DFT results

Ba2LaRuO6 [R-3], -2% uniaxial strain along [11-20] / mTASK (remark: not the ground state) / net magnetic moment 0.3 μB per atom
Sn3GeO6 [R3] / r2SCAN+rVV10 / formation energy -1.6 eV per atom
SrNiRuSiGe [C2221, orthorhombic] / GGA-PBEsol / computed band gap 0.0 eV
CdHgZn6S8 [P3m1] / GGA-PBEsol / volume 21 Å³ per atom
HfZrIn [P4/nmm, tetragonal] / rev-vdW-DF2 / density of states within about 0.2 eV of the Fermi level 0.918 states/eV per atom
PdTeO3 [P21/m, monoclinic], biaxial ε∥ = -0.5%, (001) plane / evGW0@r2SCAN / computed band gap 1.9 eV
Ag2ZnSiSe4 [I-4] / rMS-RPBEl / mean electron effective mass 0.12 electron masses
FrK2I2Br [Cm, monoclinic] / PET-MAD-S 1.6 (machine-learned potential) / formation energy -1.9 eV per atom
MgZnGeS4 [I-4], +2.4% uniaxial strain along [110] / PET-OMat-S+D3(BJ) (machine-learned potential) / energy relative to the unstrained cell 2.338 meV/atom / uniaxial stress, positive in tension 1.472 GPa
NaBaZr2O6 [P4/mmm] / HSE06 hybrid DFT / formation energy -2.8 eV per atom
ordered AlP0.8Sb0.2 [I-4, tetragonal] / PET-OMAD-S (machine-learned potential) / formation energy -0.5 eV per atom
MgAgZn2 [I4/mmm, tetragonal] / r2SCAN meta-GGA / resistivity at 300 K 7 μΩ cm
Ba3NiO4 [R-3c] / SOGGA / net magnetic moment 0.2 μB per atom
VPdNi2Ge2 [P4mm, tetragonal], P = 10 GPa / HISS / volume 12 Å³ per atom
InSbF6 [C2/m, monoclinic], [100], [010] shear strain component = +2.25% / HSE06 hybrid DFT (remark: doubtful: the cells may differ in a second way, such as a distortion that only some of them made, so their differences needn't come from the stated change) / computed smallest direct gap 4.885 eV
Ni3In2Ge [P6/mmm, hexagonal] / DFT-LDA / density of states within about 0.2 eV of the Fermi level 0.544 states/eV per atom